- HfAg5 intermetallic in P-62m: LDA formation energy 0.0 eV/atom
- LiAsCO in Cmcm: HSE06+D3(BJ) formation energy -0.4 eV/atom